Calculated properties

| crystal | symmetry | case | functional | remark | result |
|---|---|---|---|---|---|
| Si0.5Ge0.5(100) (2×1) reconstruction with one F on each atom of the dimers | - | etch step F(g) → F (on its neighbour Si), with the surface's Si-Si parted (the first reaction of F• near the Ge-Si dimer bond of (*Ge)2(*SiF)GeF), 1.22 nm² supercell | rev-vdW-DF2//r2SCAN+rVV10 | not checked against measurements; a structure isn't fully relaxed; its electronic state is in doubt; one random arrangement of the alloy | reaction energy with the separated reactants as the zero of energy -3.99 eV |
| Al0.67Sc0.33N with 8.33% cation-site Y doping in the layered-hexagonal (h-BN-type) phase, layers held planar | - | zero pressure, one Al28Sc16Y4N48 SQS | HSE06 on r2SCAN+rVV10 geometries | this method missed its lab check | computed electronic band gap (counting any defect levels) 2.35 eV |
| methyl-functionalized amorphous SiO2 (model of SiOCH) with 2.8 Si-CH3/nm² and 1.4 OH/nm² | - | reaction Ru(tmm)(CO)3 → Ru(tmm)(CO)2* + CO (Ru(tmm)(CO)3 = tricarbonyl(trimethylenemethane)ruthenium) at a full inhibitor layer of 1,3-dimethylimidazol-2-ylidene (bound by IMe + H* → C5H9N2*; 0.7 per nm²), 1.45 nm² surface unit cell, gas-phase pressure of 10 Pa | transition-state theory on r2SCAN+rVV10 | not checked against measurements; an unconfirmed saddle; one patch of a glass that a learned potential made; the slab may have a lower form; with estimated vibrations | log10 of the net rate per site in s⁻¹ at 150 °C, ignoring competing reactions -14.8; log10 of the net rate per site in s⁻¹ at 250 °C, ignoring competing reactions -12.1; log10 of the net rate per site in s⁻¹ at 350 °C, ignoring competing reactions -10.2 |
| (Gd,Ce):HfO2, tetragonal P42/nmc, 12.5% Gd plus 6.25% Ce cation-site substitution with compensating vacancies on 3.12% of O sites | - | zero pressure, one Hf26Gd4Ce2O62 SQS | r2SCAN+rVV10 | not checked against measurements; the tetragonal cell is distorted, and is tetragonal only on average | mean high-frequency relative permittivity 4.83 |
| amorphous Si3N4 | - | one N2 molecule, at one cell's lowest site, centred 2.52 Å from the nearest atom of the undisturbed glass, closest contact N to N 2.39 Å | r2SCAN+rVV10 | not checked against measurements; a learned potential made the glass; for the intact gas, which may also react with the glass | insertion energy (from the gas phase, negative when bound) 1.17 eV; E_sol(with ZPE) − E_sol(without ZPE) 0.07 eV |
| phosphorus-doped oxide (PSG) with 1 P per 8 Si (Si32P4O74 cell) | - | reaction Si-O + HF → Si-F + H-O of one molecule with one Si-O bond, at one 1.63 Å bond picked for a low product, with the attacked Si bonded to 4 O, and the leaving O to 2 Si at an angle of 156° to the bond, in the product | r2SCAN+rVV10 | the glass is a bond-switching model | partial charge of the attacked silicon from Bader analysis 3.27 e; Bader charge on the leaving O atom -1.47 e; Bader charge q of the F from the incoming molecule -0.86 e; Bader charge on the transferred H atom 0.66 e |
| InP | F-43m | slip by 1/6[11-2] on (111), in the glide set, under 3% compressive strain along the plane's normal, counting the work against that constant stress | HSE06 on r2SCAN geometries | not checked against measurements | unstable stacking energy, atoms relaxed only perpendicular to the fault plane 1229 mJ/m²; GSFE at full slip (normal relaxation only) 21.4 mJ/m² |
| seventh transition state in the aqueous cleavage of the Si-N bond of Si(NH2)2(OH)-NHSiH3 (a cluster model of silicon nitride) by water (helped by H2PO4⁻) | - | 3 further explicit waters, etchant at 1 mol/L, associative path; at this point: H transfer | B3LYP-D4/C-PCM | - | Si–N(leaving group) distance 1.882 Å; magnitude of the imaginary vibrational frequency 806 cm-1 |
| HfO2 | Pca2_1 | oxygen self-interstitial, charge -1, spin 1/2, about C1 symmetry, nucleus: O with 1 O at 2.00 Å and 4 Hf at 2.07 to 2.88 Å, part of the defect and with the most spin | hybrid DFT (HSE06) | this charge is never the stable one; the electron may be partly the host's own | p-orbital spin population in the atom's PAW sphere 0.477 electrons |
| ~15 Å melt-quenched TaN barrier between hcp Ru(0001) contacts | - | small samples, N = 3, lowest-energy one taken, film stack named from the bottom layer upward, close-packed directions parallel | r2SCAN + Landauer transport | this method missed its lab check on sharp joins of pure metals; a learned potential made the glass | RA 8.17 fΩ m²; ⟨R⟩, average electron reflection probability 93.3 %; area-normalised Landauer conductance, G/A 0.1141 ×10¹⁵ S/m² |
| β-Ga2O3 | C2/m | interstitial Ar, in the lowest form on its migration path | hybrid DFT (HSE06) | not checked against measurements | Ω_rel at q = 0 18.3 Å3 |
| bare (111)-oriented copper surface | - | surface Cu atom (bonded to 9 Cu, and to N of the adsorbate; 0.2 Å above the adsorbate-free surface's top heavy atom) beside reacted (3-dimethylaminopropyl)dimethylindium (split into C6H15InN (on Cu) and CH3 (on Cu)), surface coverage 1.14 nm⁻² | r2SCAN+rVV10 | other products may be lower | minimum bond distance r_min(Cu–Cu) 2.51 Å; upper end of the Cu–Cu bond-length range 2.68 Å; Cu–N(ads) bond length 2.22 Å |
| CHF3 on the 2×1 reconstructed Si(100) surface terminated by one F per dimer atom | - | coverage 0.85 × 10¹⁴ cm⁻², molecular state | r2SCAN+rVV10 | - | energy cost of deforming the surface to its adsorbed geometry 0.01 eV; adsorbate deformation energy 0.01 eV; E_int between the deformed adsorbate and surface -0.37 eV; nonlocal vdW term of the adsorption energy -0.18 eV; zero-point energy change upon adsorption (ΔZPE) 0.02 eV; harmonic wavenumber of the highest-frequency adsorbate mode 3142 cm-1 |
| Ti(CH3)F3* + H* -> TiF3* + CH4* step on the Al-terminated Al3Ti(110) slab | - | - | harmonic transition-state theory on r2SCAN+rVV10//rev-vdW-DF2 | the same calculation in rev-vdW-DF2 missed its lab check on barriers; may include the slab's own magnetism | log10 of the reverse reaction rate per site in s⁻¹ at unit coverages and 300 °C 3.8 |
| the reaction cyclo[CH(SiH)CHCHCHCH]* → cyclo[CH(Si)CHCHCHCH]* + H* on Ni/Si-terminated NiSi(111) | - | - | rev-vdW-DF2 | this method missed its lab check; the saddle is mainly another motion than the bond's breaking | E_TS − E_IS, with the adsorbed reactant as initial state 0.59 eV |
| (100) surface of β-ZrF4 with one ZrF4 unit added | - | reaction Zr* + 4 F* + 2 C2H6(g) → ZrF2(C2H5)2(g) + 2 HF(g) at the added Zr atom (originally bonded to 6 F), 1.54 nm² supercell | RPBE//r2SCAN+rVV10 | r2SCAN+rVV10 missed its lab check on which materials etch | overall energy of reaction per atom etched 4.89 eV |
| Ti | P63/mmc | interstitial O at the prismatic ⟨a⟩ edge dislocation, Burgers vector 1/3⟨11-20⟩, line along [0001], glide plane (1-100), one defect per 9.2 Å of line | DFT (PBEsol) | - | O nearest-neighbour distance at the dislocation core 2.06 Å; Löwdin atomic charge of O at the dislocation core -0.64 e; core-centre distance of the minimum-energy site 6.8 Å; excess Voronoi cell volume at its preferred segregation site in the solute-free core 4.0 % |
| monoclinic ZrO2 | P21/c | C on O's site, charge -1, spin 1/2, on the O site with 4 Zr at a mean 2.21 Å, about C1 symmetry, nucleus: Zr with 6 O at 2.10 to 2.25 Å and 1 C at 2.24 Å, 2.24 Å from the atom with the most spin | hybrid DFT (HSE06) | this charge is never the stable one; the isotropic part is numerically unsure by about 3 MHz; the isotropic part lacks core polarization | ⁹¹Zr isotropic hyperfine coupling constant 11.8 MHz |
| amorphous InGaZnO4 of low density (5.53 g/cm³) | - | O atom (bonded to 3 In and 1 Zn; 2.64 Å from the defect) at an O vacancy (charge 0; the missing O was bonded to 1 In, 1 Ga and 1 Zn; nearest metals Ga at 1.5 Å, Zn at 1.7 Å, In at 2.1 Å, Ga at 2.8 Å and Ga at 3.3 Å) | HSE06 on r2SCAN geometries | such values missed their lab check; a learned potential made the glass | ¹⁷O quadrupolar coupling constant C_Q 3.82 MHz |
| gas-phase dissociation c-C4F7 → C4F6 (SMILES FC1(F)[C]C(F)(F)C1(F)F) + F | - | parent molecule: heptafluorocyclobutyl radical | ωB97M-V//ωB97X-D3(BJ) | not checked against measurements | BDE at 0 K 5.32 eV |
| Sn2ZnY | P4/nmm | cell and coordinates from the r²SCAN meta-GGA | DFT (PBEsol) | - | average Fermi velocity 7.95 ×10⁵ m/s |
| substitutional chlorine impurity (Cl_O) in amorphous In-Ga-Zn-O of composition In:Ga:Zn = 10:1:1 | - | at an O site originally bonded to In at 2.08 Å, Zn at 2.09 Å, In at 2.11 Å, In at 2.52 Å, Fermi level at the conduction band minimum, against ½Cl2 and ½O2 | HISS | a learned potential made the glass; not checked against measurements; one site in one model; may include the glass's own relaxation; includes a lasting rearrangement of the glass | E_f (q = -1) 3.53 eV |
| 1 ML H(fcc)/Ru(0001) | - | surface Ru atom (bonded to 2 H and 9 Ru; level with the adsorbate-free surface's top heavy atom; one of 3 alike) beside reacted (3-aminopropyl)triethoxysilane (turned into C9H24NO3Si (with H from the slab, with no bond to the surface)), surface coverage 0.63 nm⁻² | r2SCAN on r2SCAN+rVV10 geometries | other products may be lower | Bader charge on Ru in the ground state 0.08 e; Bader charge of Ru with the core hole (hole charge included) -0.23 e |
| a-InGaZnO (In:Ga:Zn = 4:2:3) | - | In atom (bonded to 4 O; to 5 O without the defect; 2.89 Å from the defect) at an O vacancy (charge 0; the missing O was bonded to 1 In, 1 Ga and 2 Zn; nearest metals Ga at 1.7 Å, Zn at 1.9 Å, Zn at 2.0 Å, In at 2.9 Å and Ga at 3.2 Å) | DFT (r2SCAN) | not checked against measurements; a learned potential made the glass; with the core hole its sign may differ | initial-state ΔBE(In 1s) vs. the In mean in the defect-free film 0.85 eV; ΔE_B(In 1s, initial state) with respect to the same site in the defect-free cell 0.22 eV |
| dopant–vacancy pair (Al on the Hf site, O vacancy) at the head-to-tail 90° (011) domain wall in the Pca21 phase of HfO2 | - | a twin that exchanges b and c, by the operation (a,c,b), charge +1, defect at (0, 0, 0) and (0.25, -0.25, -0.25) of the non-polar parent's cell, 3-fold O site, one defect per 74 Å² of wall | LDA on r2SCAN+rVV10 geometries | not checked against measurements; the periodic cell distorts the wall's potential step; uncorrected for its images' field, which can attract the wall | defect energy offset between the two domains, magnitude 0.001 eV |
| a-InGaZnO (In:Ga:Zn = 3:1:2) | - | Ga atom (bonded to 5 O; to 4 O without the defect; 3.05 Å from the defect) at an O vacancy holding one H (charge +1; as H on metal; the missing O was bonded to 2 In, 1 Ga and 1 Zn; nearest metals In at 2.0 Å, In at 2.2 Å, Ga at 2.3 Å, Zn at 2.9 Å and Ga at 3.3 Å) | HSE06 on r2SCAN geometries | such values missed their lab check; a learned potential made the glass | nuclear quadrupole coupling constant C_Q of ⁷¹Ga 23.7 MHz |
| polar o-HfO2 co-doped on the cation sublattice with In (3.12%) and Nb (3.12%) | - | all stresses relaxed to zero, one SQS model Hf30InNbO64, homogeneous (not domain-wall) switching with polar and spacer layers swapped | DFT-LDA | not checked against measurements | activation barrier for ferroelectric switching 123.9 meV per formula unit; reaction energy of polarization switching, E_final − E_initial, without dopant rearrangement -0.2 meV per formula unit; P_s along c (ΔP/2) 56.8 μC cm⁻² |
| gas-phase reaction Si(CH3)2(N(CH3)2)2 + SiH3OH → Si(CH3)2(OSiH3)(N(CH3)2) + HN(CH3)2 | - | second reactant: a molecular model of a lone silanol, in its smallest model; surface modeled: silica | PW6B95-D3(BJ)//ωB97X-D3(BJ) | not checked against measurements | enthalpy change of the reaction at 298 K -68.6 kJ/mol |
| equilibrium in water between reactants [CrO2F2(OH)]⁻ + HF and products [CrO2F3]⁻ + H2O | - | - | PBE0-D3(BJ)/SMD//B3LYP-D4 with no outer waters | not checked against measurements, and ωB97M-V/SMD's mean absolute error on binding constants is 8.1 log units | decimal logarithm of the equilibrium constant K at 25 °C 5.0 |
| HN(CH3)2* → N(CH3)2* + H* step on the Ni-terminated δ-Ni2Si(100) slab (axes b < a < c) | - | - | harmonic transition-state theory on RPBE//rev-vdW-DF2 | - | log10 of the rate constant of the forward reaction in s⁻¹ at 200 °C -4.5; log10 of the rate constant of the forward reaction in s⁻¹ at 300 °C -1.6; log10 of the rate constant of the forward reaction in s⁻¹ at 400 °C 0.5; log10 of the reverse reaction rate per site in s⁻¹ at unit coverages and 300 °C 3.2; log10 of the reaction probability per incident gas molecule at 300 °C -12.4 |
| amorphous gallium zinc oxide with an atomic Ga:Zn ratio of 1:5 | - | Zn atom (neighbours O at 1.91, 1.91 and 1.95 Å; nearest metal Zn at 2.82 Å; 2.28 Å from the defect) at an O vacancy (charge +2; the missing O was bonded to 1 Ga and 2 Zn; nearest metals Zn at 2.3 Å, Zn at 2.6 Å, Zn at 2.7 Å, Zn at 2.7 Å and Ga at 3.1 Å) | LAK on r2SCAN geometries | such values missed their lab check; a learned potential made the glass; includes a lasting rearrangement of the glass | C_Q(⁶⁷Zn) 50.8 MHz; η (EFG) 0.14 |
| decomposition of chemisorbed or physisorbed TiHF to surface-bound TiH and F on N/Ti-terminated TiN(100) | - | - | optB88-vdW//rev-vdW-DF2 | the same calculation in rev-vdW-DF2 missed its lab check | E_TS − E_IS, with the adsorbed reactant as initial state 1.65 eV |